{"compound": "I4/mmm tungsten disilicide (001)/P-3m1 hafnium disulfide (0001)", "method": "r2SCAN+rVV10", "shortest nearest-neighbor distance across the interface [Å]": 2.22, "interface dipole Δ [eV]": -0.52}
{"compound": "I-42d MgGeAs2(110) on I-42d MgSiAs2(110)", "method": "r2SCAN+rVV10", "work of separation per unit interface area [J/m²]": 1.66, "distance between the closest film and substrate atoms [Å]": 2.35, "interface dipole Δ [eV]": 0.01}
{"compound": "Pm-3m Cu3Au(111)/R-3c calcium carbonate (0001)", "method": "r2SCAN+rVV10", "remark": "this method failed a lab check: work of separation", "work of separation per unit area [J/m²]": 0.59}
{"compound": "P63mc indium nitride (10-10)/Pm-3m strontium titanate (100) interface", "method": "r2SCAN+rVV10", "remark": "this method missed its lab check", "valence band discontinuity ΔE_v (positive if higher in InN) [eV]": 0.43, "conduction band discontinuity ΔE_c (positive if higher in InN) [eV]": -1.76}
{"compound": "β-(AlxGa1−x)2O3 (x = 0.75)/β-Al1.25In0.25Ga0.5O3 heterostructure grown on β-Al1.25In0.25Ga0.5O3(−201)", "method": "a dielectric-dependent hybrid + SOC", "conduction band discontinuity ΔE_c (positive if higher in β-Al1.25In0.25Ga0.5O3) [eV]": -0.464, "calculated band gap E_g of β-Al1.5Ga0.5O3 [eV]": 6.774, "calculated band gap E_g of β-Al1.25In0.25Ga0.5O3 [eV]": 6.013}
{"compound": "Fm-3m cesium hexachlorostannate (110)/F-43m indium arsenide (110) interface", "method": "r2SCAN+rVV10 with HSE06 band edges", "valence band discontinuity ΔE_v (positive if higher in Cs2SnCl6) [eV]": -3.17, "conduction band discontinuity ΔE_c (positive if higher in Cs2SnCl6) [eV]": 0.46}
{"compound": "Pm-3m ZrRu(111)/Pnma barium disilicate (100)", "method": "r2SCAN+rVV10", "remark": "this method failed a lab check: work of separation", "work of separation per unit area [J/m²]": 1.02}
{"compound": "O-terminated diamond(110) with a Rh2Ge overlayer", "method": "r2SCAN with HSE06 band edges", "remark": "this method failed its lab check", "n-type SBH [eV]": 3.19, "p-type SBH [eV]": 2.10}
{"compound": "Fd-3m YPt2(110)/P3121 tellurium(10-10)", "method": "r2SCAN+rVV10", "shortest nearest-neighbor distance across the interface [Å]": 2.63, "interface dipole Δ [eV]": -1.58}
{"compound": "B-terminated ditantalum boride (001) with a calcium(111) overlayer", "method": "r2SCAN+rVV10", "interface separation energy [J/m²]": 2.47, "work of adhesion W_ad (at most 2γ_metal) [J/m²]": 1.12, "contact angle θ [degrees]": 0, "film–substrate separation [Å]": 2.14}
{"compound": "I-42d silver indium sulfide (110)/P21/c lead sesquioxide (10-1)", "method": "r2SCAN+rVV10", "work of separation per unit area [J/m²]": 0.88, "shortest nearest-neighbor distance across the interface [Å]": 1.61, "interface dipole Δ [eV]": 0.22}
{"compound": "Im-3m Ta(110) on Pm-3m KMgF3(100)", "method": "r2SCAN+rVV10", "remark": "this method failed a lab check: work of separation", "work of separation per unit area [J/m²]": 0.77}
{"compound": "F-43m boron nitride (100)/Pbca hafnium oxide (010)", "method": "r2SCAN+rVV10", "work of separation per unit area [J/m²]": 4.90, "shortest nearest-neighbor distance across the interface [Å]": 1.55, "interface dipole Δ [eV]": 4.66}
{"compound": "silicon(111) with a nickel monosilicide overlayer", "method": "DFT (r2SCAN)", "interfacial energy [J/m²]": 1.21}
{"compound": "P-3m1 La2O3(0001) on Pm-3m NiAl(111)", "method": "r2SCAN+rVV10", "remark": "an idealized interface; this method failed its lab check", "inverse interfacial capacitance density in the static limit [m²/F]": 0.3, "added EOT (electronic + ionic response) [Å]": 0.1}
{"compound": "P-4m2 Si3Ge(112) [diamond structure (110)]/F-43m aluminum phosphide (110)", "method": "r2SCAN+rVV10", "work of separation per unit interface area [J/m²]": 2.64, "distance between the closest film and substrate atoms [Å]": 2.29, "interface dipole Δ [eV]": 0.38}